Calculations on gaseous [B(SiH3)3]2 with PBE0-D3(BJ) yield a permanent electric dipole moment of 2.14 D, a HOMO level of -7.42 eV, a computed ΔE_HOMO-LUMO of 6.05 eV, a zero-point vibrational energy of 426.0 kJ/mol, a S°_298 of 540 J/(mol K) and a harmonic wavenumber of the strongest infrared band of 888 cm⁻¹.
Calculations on gaseous TaMe5 (name: pentamethyltantalum) with ωB97M-V without VV10//ωB97X-D3(BJ) yield a net dipole moment of 1.44 D.
With scalar-relativistic r2SCAN, we obtain for the isolated neutral I–Bi diatomic system (sign convention: + for a positive Bi end, state: lowest found) a dipole moment at a separation of 0.9 Å of 1.33 D, a dipole moment at a separation of 1 Å of -0.50 D, a dipole moment at a separation of 1.1 Å of -1.05 D, a dipole moment at a separation of 1.2 Å of -1.28 D, a dipole moment at a separation of 1.3 Å of -1.41 D and a dipole moment at a separation of 1.4 Å of -1.52 D.
Calculations on gaseous BCl2SiH2Cl with ωB97X-D3(BJ) yield a net dipole moment of 1.04 D.
With PBE0-D3(BJ), we obtain for gaseous BiCl2(SH) a permanent electric dipole moment of 2.97 D, a HOMO level of -7.84 eV, a computed ΔE_HOMO-LUMO of 5.58 eV, a zero-point vibrational energy of 28.5 kJ/mol, a S°_298 of 372 J/(mol K) and a harmonic wavenumber of the strongest infrared band of 320 cm⁻¹.
Calculations on the isolated neutral V–Cs diatomic system (sign convention: + for a positive Cs end, state: lowest found) with scalar-relativistic r2SCAN yield a dipole moment at a separation of 2.2 Å of 5.35 D, a dipole moment at a separation of 2.4 Å of 5.29 D, a dipole moment at a separation of 2.6 Å of 5.32 D and a dipole moment at a separation of 2.8 Å of 5.47 D.
Calculations on gaseous GaMe2(dmp) (name: (3-dimethylaminopropyl)dimethylgallium) with ωB97M-V without VV10//ωB97X-D3(BJ) yield a net dipole moment of 3.70 D.
With PBE0-D3(BJ), we obtain for gaseous AlCl3(PH3) a permanent electric dipole moment of 5.55 D, a HOMO level of -8.66 eV, a computed ΔE_HOMO-LUMO of 7.74 eV, a zero-point vibrational energy of 83.9 kJ/mol, a S°_298 of 387 J/(mol K) and a harmonic wavenumber of the strongest infrared band of 573 cm⁻¹.
With ωB97X-D3(BJ), we obtain for gaseous MoO(C2H5)Cl3 a net dipole moment of 2.00 D.
Calculations on gaseous Mo2Cl10 (from the crystal with space group Pnma, 4 formula units per primitive cell) with rev-vdW-DF2 yield a permanent electric dipole moment (μ) of 0.00 D, a harmonic wavenumber of the lowest-frequency vibrational mode of 39 cm⁻¹ and an average length of the Mo–Cl bonds of 2.356 Å.
With scalar-relativistic r2SCAN, we obtain for the isolated neutral Cr–Ag diatomic system (sign convention: + for a positive Ag end, state: lowest found) a dipole moment at a separation of 0.25 Å of -0.43 D, a dipole moment at a separation of 0.3 Å of 1.03 D, a dipole moment at a separation of 0.35 Å of 1.54 D, a dipole moment at a separation of 0.4 Å of 1.47 D, a dipole moment at a separation of 0.45 Å of 1.64 D and a dipole moment at a separation of 0.5 Å of 1.99 D.
With ωB97X-D3(BJ), we obtain for gaseous W(CH2SiH2CH2SiH2F)F5 a net dipole moment of 2.72 D.
With PBE0-D3(BJ), we obtain for gaseous [ZnHF]2 a permanent electric dipole moment of 0.00 D, a HOMO level of -8.84 eV, a computed ΔE_HOMO-LUMO of 7.98 eV, a zero-point vibrational energy of 45.5 kJ/mol, a S°_298 of 330 J/(mol K) and a harmonic wavenumber of the strongest infrared band of 438 cm⁻¹.
With ωB97M-V without VV10//ωB97X-D3(BJ), we obtain for gaseous TeO2Cl2 (name: dichlorodioxotellurium) a net dipole moment of 2.43 D.
Calculations on the isolated neutral Cl–Br diatomic system (sign convention: + for a positive Br end, state: lowest found) with scalar-relativistic r2SCAN yield a dipole moment at a separation of 1.1 Å of -0.51 D, a dipole moment at a separation of 1.2 Å of -0.50 D, a dipole moment at a separation of 1.3 Å of -0.43 D, a dipole moment at a separation of 1.4 Å of -0.33 D, a dipole moment at a separation of 1.5 Å of -0.21 D and a dipole moment at a separation of 1.6 Å of -0.09 D.
Calculations on gaseous CH3C(O)OSiH2OSiH2OSiH2OH with ωB97X-D3(BJ) yield a net dipole moment of 3.37 D.
With scalar-relativistic r2SCAN, we obtain for the isolated neutral Mg–Mn diatomic system (sign convention: + for a positive Mn end, state: lowest found) a dipole moment at a separation of 1 Å of 1.96 D, a dipole moment at a separation of 1.1 Å of -0.40 D, a dipole moment at a separation of 1.2 Å of 3.02 D, a dipole moment at a separation of 1.3 Å of 0.26 D, a dipole moment at a separation of 1.4 Å of 0.06 D and a dipole moment at a separation of 1.5 Å of 0.24 D.
Calculations on gaseous ZrCl3 with PBE0-D3(BJ) yield a molecular dipole of 0.00 D, a HOMO energy of -6.25 eV, a computed E_LUMO − E_HOMO of 3.61 eV, a ZPE of 8.6 kJ/mol and an absolute entropy at 298 K and standard pressure of 342 J/(mol K).
Calculations on gaseous Rh(Me-amd)(CO) (Me-amd: N,N'-dimethylacetamidinate) with ωB97X-D3(BJ) yield a net dipole moment of 3.71 D.
Calculations on the isolated neutral Ne–As diatomic system (sign convention: + for a positive As end, state: lowest found) with scalar-relativistic r2SCAN yield a dipole moment at a separation of 1 Å of -4.33 D, a dipole moment at a separation of 1.1 Å of -4.20 D, a dipole moment at a separation of 1.2 Å of -3.98 D, a dipole moment at a separation of 1.3 Å of -3.69 D, a dipole moment at a separation of 1.4 Å of -3.34 D and a dipole moment at a separation of 1.5 Å of -2.98 D.
With scalar-relativistic r2SCAN, we obtain for the isolated neutral Co–Sn diatomic system (sign convention: + for a positive Sn end, state: lowest found) a dipole moment at a separation of 1.3 Å of -0.57 D, a dipole moment at a separation of 1.4 Å of 0.66 D, a dipole moment at a separation of 1.5 Å of 0.19 D, a dipole moment at a separation of 1.6 Å of -0.21 D, a dipole moment at a separation of 1.8 Å of -0.56 D and a dipole moment at a separation of 2 Å of -0.71 D.
With ωB97M-V without VV10//ωB97X-D3(BJ), we obtain for gaseous OsF (name: osmium monofluoride) a net dipole moment of 2.86 D.
Calculations on gaseous MgNb2(C2H6O)2(OEt)12 (C2H6O has SMILES CCO) (from the crystal with space group P-1, 1 formula unit per primitive cell, an ordered model of a disordered crystal) with rev-vdW-DF2 yield a permanent electric dipole moment (μ) of 0.13 D, an average length of the Nb–O bonds of 1.993 Å, an average length of the Mg–O bonds of 2.087 Å and a mean bridged Mg-Nb distance of 3.294 Å.
With PBE0-D3(BJ), we obtain for gaseous NH2F a permanent electric dipole moment of 2.22 D, a HOMO level of -8.16 eV, a computed ΔE_HOMO-LUMO of 7.85 eV, a zero-point vibrational energy of 73.1 kJ/mol, a S°_298 of 230 J/(mol K) and a harmonic wavenumber of the strongest infrared band of 1253 cm⁻¹.